Calculations on CaY2O4 (space group Fd-3m) with DFT-r2SCAN yield a K_0 of 120 GPa.
In experiments on Fe0.25Ni0.75 (Pm-3m), the saturation moment per atom is 1.22 μB (single crystal, 300 K, atomically ordered, volume magnetization). With HSE03, we obtain for tetragonal FeNi3 (space group I4/mmm) a magnetic moment of 1.41 μB/atom.
With evGW0@r²SCAN, we obtain for S (space group Pnnm) (+3% biaxial strain in the (001) plane) a calculated direct band gap of 4.226 eV.
Calculations on Ag3CuAl4 (space group Pmmm) with DFT-r2SCAN yield a reflectivity at 589 nm of 80.06 %, a refractive index at 589 nm of 1.334, an absorption index k at 589 nm of 4.617 and an absorption index k at 193 nm of 1.670.
With optPBE-vdW, we obtain for tetragonal Zr2TaMn3 (space group P4/mmm) (+0.8% strain applied along the [001] axis) a DOS near E_F (about ±0.2 eV) of 0.974 states/eV per atom and a max. atomic spin moment m_s of 0.668 μB.
With DFT (LDA), we obtain for monoclinic ordered SrCuCrTe0.5S2.5 (space group Pm) a max. atomic spin moment m_s of 2.767 μB.
Calculations on tetragonal CSe2 (space group P42/mnm) (pressurized to 3 GPa) with DFT-r2SCAN (remark: doubtful) yield a reciprocal of the direction-averaged inverse hole effective mass of 0.573 mₑ.
Calculations on tetragonal AgCu (space group P4/mmm) (+1% strain applied along the [100] axis) with LAK (remark: doubtful) yield a Fermi velocity averaged over the Fermi surface of 12.66 10⁵ m/s.
Calculations on cubic NbZrAl4 (space group F-43m) with DFT-PBEsol yield a DOS near E_F (about ±0.2 eV) of 0.395 states/eV per atom.
With DFT-HSE06, we obtain for Ti2MoNi (space group P4/mmm) (on the lattice of Ti2MoPd) a DOS near E_F (about ±0.2 eV) of 0.604 states/eV per atom, a Fermi velocity averaged over the Fermi surface of 4.264 10⁵ m/s, a shear modulus (VRH average) of 18.73 GPa, a Young's modulus E in the Hill approximation of 53.57 GPa, a single-crystal elastic constant C13 of 64.68 GPa and a single-crystal elastic constant C33 of 228.0 GPa.
Experimentally, unstrained SnO2 (tetragonal, P42/mnm) has a refractive index of 1.997 (293 K). Calculations on alpha-PbO2-type SnO2 (space group Pbcn) (-3% biaxial strain in the (100) plane) with SCAN yield a threshold energy for strong absorption (10 per micrometer) of 4.269 eV, a reflectivity at 589 nm of 12.20 %, a refractive index at 589 nm of 2.074, an absorption index k at 589 nm of 0.001, a refractive index at 193 nm of 2.249 and an absorption index k at 193 nm of 0.516.
Calculations on Fe2CoNiB4 (space group Amm2) (+1% biaxial strain in the (010) plane) with PET-OMat-S (machine-learned potential) yield an average volume per atom of 8.0 A^3/atom.